Simulation summary

crystal, symmetry, case, method, remark, result
amorphous Si3N4 with 4.3 NH2 and 4.3 NH per nm², -, "reaction Ru(dmbd)(CO)3 → Ru(dmbd)(CO)2* + CO (Ru(dmbd)(CO)3 = tricarbonyl(2,3-dimethylbutadiene)ruthenium) at a full inhibitor layer of acetic acid (bound by AcOH + NH2* → C2H3O2* + NH3; 4.3 per nm²), 1.16 nm² cell, gas at 10 Pa", transition-state theory on optB88-vdW//r²SCAN+rVV10, not checked against measurements; a spectator ligand has slipped on or left its metal; its edge-sharing tetrahedra may be unusually reactive; one patch of a glass that a learned potential made; the slab has a lower form; with estimated vibrations, "log10 of the site-normalized net reaction rate in s⁻¹ at 150 °C, with competing channels neglected -21.3; log10 of the site-normalized net reaction rate in s⁻¹ at 250 °C, with competing channels neglected -17.3; log10 of the site-normalized net reaction rate in s⁻¹ at 350 °C, with competing channels neglected -14.6"
silicon (Si), -, "zinc interstitial, net charge +1, 1 unpaired e⁻, 1E20 defects/cc, free-carrier scattering omitted", HSE06 (partly with r²SCAN force constants) + T-matrix and Boltzmann transport, the same calculation in r2SCAN missed its lab check on dopants that give free carriers; leaves out scattering by the defect's spin or reorientation, "κL (300 K, massless defect, IFC perturbation only) 135 W/(m K)"
the aqueous oxidation of the Si-H bond of Si(SiH3)(CH3)(OH)-H (a cluster model of silicon with carbon) by H2O2, -, "3 further explicit waters, etchant at 1 mol/L, multistep oxidation", DLPNO-CCSD(T)/CBS//B3LYP-D4 plus ωB97M-V/SMD solvation, this method missed its lab check, "Gibbs free energy of the reactant complex relative to the separated reactants at 25 °C 27.5 kJ mol⁻¹; ΔGIM relative to the sum of the isolated reactants (adduct intermediate, T = 25 °C) 108.3 kJ mol⁻¹; relative Gibbs energy of TS2 at 25 °C (forming H-O, breaking Si-H and O-O, transferring H, separated reactants = 0) 125.6 kJ mol⁻¹; Gibbs free energy of the product complex relative to the separated reactants at 25 °C -434.3 kJ mol⁻¹"
Hf-substituted perovskite SrTiO3 (1 Hf on Ti sites per 4 formula units), -, "pseudomorphic (001) film on SrVO3, P4 symmetry", PBEsol, not checked against measurements; for one orientation of the dopants, "lowest non-acoustic phonon frequency at the gamma point (20-atom cell, LO-TO splitting omitted) 95 1/cm; ω_max(Γ) (optical modes, 20-atom cell, no LO-TO splitting) 859 1/cm"
"TiN/o-Hf0.5Zr0.5O2/TiN stack in short circuit ((001)-oriented Pca2_1 film, Ti-terminated (111) electrodes)", -, "8 cation planes thick, ordered alloy, rock-salt TiN strained to fit the film, abrupt single-domain model, polarization counted from cubic fluorite, with 1/6 O removed for each outermost cation at its top interface, polarized toward the top interface, at the interface that the polarization points toward", r²SCAN+rVV10, not checked against measurements; the film reconstructed here, "surface density of contacts between the film's O and the electrode's Ti 18.9 per nm²; shortest distance from a film oxygen atom to an electrode titanium atom 2.05 Å; avg. contact length, film O to electrode Ti 2.14 Å; surface density of contacts between the film's Zr and the electrode's Ti 15.1 per nm²; shortest distance from a film zirconium atom to an electrode titanium atom 2.78 Å; avg. contact length, film Zr to electrode Ti 3.30 Å"
Cu2O(100) with 5.6 bridging OH per nm² (a model of copper's native oxide), -, "reaction TiCl4 → TiCl3* + Cl* (with one of the surface's OH pulled off it and onto the Ti, so that the unit has no bond to the surface), 1.43 nm² cell", r²SCAN+rVV10, -, QTAIM charge of the reacting Cu atom at the transition state 0.50 e; QTAIM charge of the reacting O atom at the transition state -1.19 e; QTAIM charge of the reacting Ti atom at the transition state 2.11 e; QTAIM charge of the reacting Cl atom at the transition state -0.61 e
rhombohedral indium gallium zinc oxide (ZnInGaO4), R3m, "erbium incorporated on the zinc sublattice, ordered structure, +1 charge state, defect concentration 1×10²⁰ cm⁻³, 300 K, RTA, electron-phonon scattering neglected", r²SCAN + T-matrix and Boltzmann transport, "this method missed its lab check on dopants that give free carriers; the defect's scattering is probably a little low; the real, disordered material conducts heat much less well", phonon frequency at 50% cumulative lattice thermal conductivity 1.3 THz; mean free path below which phonons carry 50% of the heat 210 nm
reaction SiN(CH3)2* + H* → HN(CH3)2* + Si* on Si-terminated Mo5Si3(110), -, -, harmonic transition-state theory on rev-vdW-DF2, "this method missed its lab check on barriers; the saddle is only one stage's, and another may be higher; DFT didn't follow the whole path", "log₁₀(k1/s⁻¹), forward step, per site with θ = 1 for each adsorbed reactant, T = 200 °C -8.1; log₁₀(k1/s⁻¹), forward step, per site with θ = 1 for each adsorbed reactant, T = 300 °C -4.5; log₁₀(k1/s⁻¹), forward step, per site with θ = 1 for each adsorbed reactant, T = 400 °C -1.9; log10(k_rev/s⁻¹) at 300 °C, per site at unit coverages 4.5"
"In-Ga-Zn oxide (amorphous, 1:1:2 metal atomic ratio)", -, "O atom (bonded to 1 In, 1 Ga and 2 Zn; 3.06 Å from the defect) at an O vacancy (charge 0; the missing O was bonded to 2 In and 2 Zn; nearest metals Zn at 1.7 Å, In at 2.2 Å, In at 2.6 Å, Zn at 3.0 Å and Ga at 3.1 Å)", r2SCAN, such values missed their lab check; a learned potential made the glass, NQCC C_Q for ¹⁷O 3.80 MHz; asymmetry parameter η of the electric field gradient tensor 0.79
gaseous HNO⁺, -, "doublet, cation of: nitroxyl", ωB97X-D3(BJ), -, zero-point energy correction 0.375 eV
Ta2N, P-31m, "Cu on Ta's site, rich limits set by the pure elements or spontaneous vacancies, ignoring other compounds", PBEsol on r²SCAN geometries, not checked against measurements, dissolution energy of Cu from bulk Cu (Ta-rich) 2.59 eV; dissolution energy of Cu from bulk Cu (N-rich) 1.00 eV
free-standing h-BN monolayer with an Al adatom, -, -, dielectric-dependent range-separated hybrid r²SCAN, such values missed their lab check, donor level (+/0) above Ev 3.65 eV; ε(+1/0) vs. vacuum -4.20 eV; acceptor level (0/−) above Ev 6.75 eV; ε(0/-1) vs. vacuum -1.10 eV
CuAu-I Ga0.5Al0.5As, -, "nitrogen interstitial, atomically ordered alloy", DD-RSH-CAM, a lower state may be missing; this method missed its lab check on levels, "zero-phonon line for hole capture in charge state -1 1.03 eV; Franck-Condon shift dFC for capture of a hole by a center of charge -1 0.48 eV; mean phonon energy Eph for capture of a hole by the -1 charge state 36 meV; Huang–Rhys factor S (lower bound, hole capture, q = -1) 13.3; classical barrier for nonradiative hole capture in charge state -1 0.16 eV; peak photon energy emitted if hole capture by the -1 charge state is radiative 0.55 eV"
zb-AlN:In with In on 41.7% of cation sites, -, "cell and ions relaxed to zero stress, single Al28In20N48 SQS cell", HSE06 on r²SCAN+rVV10 geometries, not checked against measurements, relative energy with respect to the wurtzite phase 12.0 meV per formula unit
"SiH2(NHtBu)2 adsorbed on fluorinated β-Ga2O3(010), with 2.9 terminal F and 8.7 bridging F per nm²", -, "molecular adsorbate, areal density 0.49 nm⁻²", r²SCAN+rVV10, "the surface is metastable, as it has a lower form; at best metastable, as a reacted form is lower in r2SCAN+rVV10; a bond of the surface opens", slab deformation energy 1.76 eV; adsorbate strain energy (distortion/interaction analysis) 0.70 eV; interaction energy of the deformed adsorbate and surface -4.89 eV; nonlocal dispersion contribution to the adsorption energy -0.82 eV
Ni substituting for Al at the metastable form of the coincidence interface of NiAl(110) with N-terminated wurtzite AlN(000-1), -, "interface supercell with 8:11 surface cells, twist 12.4°, AlN strain components 3.7% and -2.7%, 1 antisite atom per 0.93 nm²", PBEsol, "the same calculation in r2SCAN missed its lab check; an idealized interface, with no sites tried inside the AlN; the clean interface may be only metastable; the conductor would break within itself first; the fracture surfaces are metastable", Rice–Wang ΔW per antisite atom segregated to the NiAl fracture surface (negative if embrittling) 0.19 eV
ScPtGa, Pnma, "r2SCAN structure, axes b < a < c", r²SCAN with spin–orbit coupling, -, average carrier speed at the Fermi level 5.58 ×10⁵ m/s
tetragonal polymorph of Hf0.5Zr0.5O2 (P42/nmc) with titanium replacing 6.25% of the host cations, -, "in-plane lattice fixed to the polar phase's (001) plane at +1% biaxial strain, most stable orientation of this phase, one Hf15Zr15Ti2O64 special quasirandom structure", LDA, "not checked against measurements; the tetragonal cell is distorted, and is tetragonal only on average", average high-frequency dielectric constant ε∞ 5.37
indium(III) arsenide (InAs), -, "hydrogen interstitial, at the chemical-potential limit giving the lowest formation energy, Δμ(H) = -0.71 eV (elemental reference)", r²SCAN+rVV10 with HSE06 band edges, not checked against measurements, energy of formation for net charge +1 with the electron chemical potential at the VBM 1.21 eV; formation energy with the Fermi level at midgap 1.42 eV
the reaction CCOH* → CCO* + H* on Ru(10-11), -, -, r²SCAN+rVV10//rev-vdW-DF2, not checked against measurements, ΔE_rxn (species adsorbed separately) -0.70 eV
the reaction TaF5* + Al* → TaF4* + AlF* on Al-terminated Al3Ta(110), -, -, harmonic transition-state theory on rev-vdW-DF2, this method missed its lab check on barriers, "log₁₀(k1/s⁻¹), forward step, per site with θ = 1 for each adsorbed reactant, T = 200 °C 6.4; log₁₀(k1/s⁻¹), forward step, per site with θ = 1 for each adsorbed reactant, T = 300 °C 7.7; log₁₀(k1/s⁻¹), forward step, per site with θ = 1 for each adsorbed reactant, T = 400 °C 8.5; log10(k_rev/s⁻¹) at 300 °C, per site at unit coverages 6.8"
a free-standing (110) film of 6 cation layers cut from tetragonal (P42/nmc) HfO2, -, "indexed on a 3.6 × 3.6 × 5.2 Å cell, with 2 × (O replaced by NH) on each face per 26 Å² cell", r²SCAN+rVV10, not checked against measurements, parent-crystal ΔE vs. bulk monoclinic (P21/c) 127.8 meV per cation
AlB2-type tantalum diboride, -, -, RPBE + Boltzmann transport, the same calculation in r2SCAN missed its lab check, "ρa(673 K), phonon-limited 31.6 micro-ohm cm; electrical resistivity due to phonon scattering at 673 K, current along c 30.8 micro-ohm cm; ρph,avg at 673 K (average over directions) 31.3 micro-ohm cm"
gaseous Ta(OEt)4, -, name: tetraethoxotantalum, ωB97M-V//ωB97X-D3(BJ), -, energy change of the cation on relaxation from the neutral geometry -1.90 eV; energy of the relaxed anion relative to the anion at the neutral geometry -0.63 eV
"methylated amorphous SiO2 (a model of SiOCH), with 2.8 Si-CH3 and 1.4 OH per nm², carrying the product of O-H* + Ru(EtCp)2 → O-Ru(EtCp)* + EtCpH", -, "H2 adsorbed, in-plane cell area 1.45 nm²", HSE06-D3(BJ)//r²SCAN+rVV10, not checked against measurements; one patch of a glass that a learned potential made; the precursor's own reaction is doubtful; the slab may have a lower form, E_ads of the molecule (negative = bound) -0.53 eV
zinc(II) oxide (ZnO), -, "tin-copper pair (Sn_{Zn}–Cu_{Zn}), defect charge of +1", r2SCAN, -, "atoms-in-molecules (AIM) charge of one oxygen atom 1.2 Å from the defect's center -1.24 e; atoms-in-molecules (AIM) charge of one oxygen atom 1.9 Å from the defect's center -1.27 e; avg. Bader charge (2 O sites, 2.9 Å from defect center) -1.26 e; avg. Bader charge (2 O sites, 3.0 Å from defect center) -1.24 e; atoms-in-molecules (AIM) charge of one zinc atom 3.0 Å from the defect's center 1.26 e; atoms-in-molecules (AIM) charge of one oxygen atom 3.6 Å from the defect's center -1.28 e"
an isolated pair of neutral B and Cd atoms, -, "lowest electronic state found, head-on collision, by centre-of-mass energy", scalar-relativistic LDA, not checked against measurements, turning-point distance for a collision energy of 1000 eV 0.3912 Å; turning-point distance for a collision energy of 3000 eV 0.2489 Å
orthorhombic Y5Pd2In4, Pbam, "relaxed using the r2SCAN functional, c the shortest axis and b the longest", r²SCAN with spin–orbit coupling, -, "ballistic-limit conductance per cross-sectional area, current crossing the (001) plane 0.398 ×10¹⁵ S/m²; ballistic-limit conductance per cross-sectional area, current crossing the (100) plane 0.252 ×10¹⁵ S/m²; ballistic-limit conductance per cross-sectional area, current crossing the (010) plane 0.180 ×10¹⁵ S/m²; ballistic-limit conductance per cross-sectional area, current crossing the (110) plane 0.245 ×10¹⁵ S/m²; ballistic-limit conductance per cross-sectional area, current crossing the (101) plane 0.396 ×10¹⁵ S/m²; ballistic-limit conductance per cross-sectional area, current crossing the (011) plane 0.396 ×10¹⁵ S/m²"
CF3 adsorbate on Pt(111), -, -, RPBE//rev-vdW-DF2, the same calculation in rev-vdW-DF2 missed its lab check, "ΔE_form with HF, CH4 and H2 gases as the energy reference 2.91 eV"
splitting of SiF3N(CH3)2* into N(CH3)2* and SiF3* on the NbSi2(10-12) surface with silicon as the outermost layer, -, -, harmonic transition-state theory on rev-vdW-DF2, this method missed its lab check on barriers; DFT didn't follow the whole path, "log10 k_fwd (s⁻¹) at 200 °C 5.7; log10 k_fwd (s⁻¹) at 300 °C 6.7; log10 k_fwd (s⁻¹) at 400 °C 7.4; log10(k_rev/s⁻¹) at 300 °C, per site at unit coverages 0.7; log10 of the probability of reaction per surface impingement from the gas at 300 °C -6.1"
the gas-phase dissociative electron attachment e⁻ + CF3CHFCHF2 → CHF2CHCF3⁻ + F, -, "parent molecule: 1,1,1,2,3,3-hexafluoropropane", B2GP-PLYP-D3(BJ)//ωB97X-D3(BJ), not checked against measurements, reaction threshold energy from thermochemistry at 0 K 2.22 eV
a single Rh adatom at a close-packed step of Mo(110), -, -, transition-state theory on PBEsol with r²SCAN+rVV10's prefactor, the same calculation in r2SCAN+rVV10 missed its lab check on barriers, periphery-diffusion hopping rate per path along the foot of the step at 25 °C 4900 s⁻¹; periphery-diffusion hopping rate per path along the foot of the step at 100 °C 270000 s⁻¹; periphery-diffusion hopping rate per path along the foot of the step at 250 °C 2.6e+07 s⁻¹; periphery-diffusion hopping rate per path along the foot of the step at 400 °C 3.3e+08 s⁻¹